{"formula": "monoclinic BiInTe3", "sg": "P21/m", "xc": "r2SCAN+rVV10", "heat of formation [eV/atom]": -0.32}
{"formula": "cubic K2Au", "sg": "Fm-3m", "xc": "r²SCAN", "heat of formation [eV/atom]": -0.19}
{"formula": "OsP", "sg": "Pnma", "xc": "r²SCAN", "heat of formation [eV/atom]": -0.23}
{"formula": "monoclinic PtSeO3", "sg": "C2/m", "xc": "r2SCAN+rVV10", "heat of formation [eV/atom]": -0.60}
{"formula": "CaInF3", "sg": "R3m", "xc": "r²SCAN", "heat of formation [eV/atom]": -3.19}
{"formula": "cubic LiScPtSn", "sg": "F-43m", "xc": "r2SCAN+rVV10", "heat of formation [eV/atom]": -1.00}
{"formula": "BaCuZn2", "sg": "R-3m", "xc": "r²SCAN", "heat of formation [eV/atom]": -0.18}
{"formula": "monoclinic Rb2CdSiTe4", "sg": "C2", "xc": "r2SCAN+rVV10", "heat of formation [eV/atom]": -0.72}
{"formula": "rhombohedral ScZrBeAl3", "sg": "R-3m", "xc": "GGA-PBEsol", "heat of formation [eV/atom]": -0.43}
{"formula": "double perovskite Ba2ZnMoO6", "xc": "r²SCAN", "heat of formation [eV/atom]": -2.59}
{"formula": "Ti2WS8", "sg": "P21/m", "xc": "r2SCAN+rVV10", "heat of formation [eV/atom]": -1.07}
{"formula": "Cs2Cd(SeO3)2", "sg": "R-3m", "xc": "HSE", "heat of formation [eV/atom]": -1.27}
{"formula": "orthorhombic Rb4OF2", "sg": "Cmmm", "xc": "r²SCAN", "heat of formation [eV/atom]": -2.05}
{"formula": "tetragonal RbNaSe", "sg": "P4/nmm", "xc": "r2SCAN+rVV10", "heat of formation [eV/atom]": -1.31}
{"formula": "orthorhombic SrPtSn", "sg": "Pnma", "xc": "r²SCAN", "heat of formation [eV/atom]": -0.94}
{"formula": "trigonal Li3H2", "sg": "P-3m1", "xc": "r2SCAN+rVV10", "heat of formation [eV/atom]": -0.34}